Computed values

We ran HSE06 on Ni substituting for Mo in Mo2GaC MAX phase (P63/mmc) (1 in 16) and found that its substitution energy is 0.28 eV.
When Ag substituting for Sr in tetragonal SrHfO3 (I4/mcm) (1 in 6) is calculated with r²SCAN+D3(BJ)-ATM, the substitution energy is 8.17 eV.
When bromine on the tellurium site in Y5Te (#123) (1 out of 4) is calculated with r²SCAN, the substitution energy is 0.79 eV.
When scandium on the strontium site in SrO2 (#63) (1 out of 16) is calculated with PBEsol, the substitution energy is -1.06 eV.
We ran PBEsol on Cl substituting for S in Ti7As2S2 (Imm2) (1 in 6) and found that its substitution energy is 2.20 eV.
When Ga substituting for Ge (site 3 of 7) in Sn7Ge7Si2 (P3m1) (1 in 21) is calculated with r²SCAN+rVV10, the substitution energy is 0.08 eV.
We ran LDA on iodine on the bromine site (site 2 of 2) in Te2Br (#62) (1 out of 16) (remark: doubtful: it includes the strain energy of another functional's geometry) and found that its substitution energy is 0.26 eV.
We ran OFR2 on lead on the germanium site (site 1 of 3) in HfCo6Ge4Si2 (#149) (1 out of 12) (remark: doubtful: it includes the strain energy of another functional's geometry) and found that its substitution energy is 2.81 eV.